K2CoPt2O6 (space group #12) by HSE06 => magnitude of the largest Co magnetic moment within atomic spheres 2.63 μ_B
Mg2MnMoO6 (space group #1) by r²SCAN+U => V_zz(Mn) 1.18 ×10²¹ V/m², η of the EFG at Mn 0.99, Mn quadrupolar coupling constant C_Q (absolute value) 9.45 MHz, frequency of the uppermost Mn NQR line 2.50 MHz, V_zz(Mo) -2.38 ×10²¹ V/m², η of the EFG at Mo 0.85
Hf(HPO3)2 (space group #164) by r²SCAN+rVV10 => V_zz(Hf) 7.41 ×10²¹ V/m², η of the EFG at Hf 0.00, Hf quadrupolar coupling constant C_Q (absolute value) 603 MHz, frequency of the uppermost Hf NQR line 129 MHz, V_zz(H) 1.73 ×10²¹ V/m², η of the EFG at H 0.00
LuCuO3 (space group #62) by r²SCAN shifted to the HSE06 gap => static index of refraction (electronic only) 2.77, electronic dielectric constant 7.65, optical constant n at 589 nm 3.78, birefringence Δn at long wavelengths 0.211, refractive-index anisotropy at 589 nm 0.792, optical absorption edge at 1 μm⁻¹ (direct transitions only) 1.89 eV
pyrite-type PdS2 by r2SCAN (remark: elastically unstable) => C11 84.9 GPa, C12 111 GPa, C44 36.0 GPa
NbW2Mo5 (space group #139) by r2SCAN => minimum Mo–Mo interatomic distance 2.75 Å, first-neighbor distance r(Nb–Mo) 2.75 Å, first-neighbor distance r(W–Mo) 2.75 Å
CoZnGe (space group #129) by r2SCAN => Zn quadrupolar coupling constant C_Q (absolute value) 12.6 MHz, frequency of the uppermost Zn NQR line 3.77 MHz, V_zz(Ge) -6.58 ×10²¹ V/m², η of the EFG at Ge 0.00, Ge quadrupolar coupling constant C_Q (absolute value) 31.2 MHz, frequency of the uppermost Ge NQR line 5.20 MHz
Y3RuO6 (space group #148) by r2SCAN => m_e* (DOS) 6.5 m_0, 300 K effective density of conduction-band states N_C 4.1e+20 cm^-3, gap to the next-higher conduction band in the same spin channel 0.00 eV, E_CBM(opposite spin) − E_CBM 1.58 eV, hole effective mass m_p* 19 m_0, density-of-states mass m_d* for holes 6.9 m_0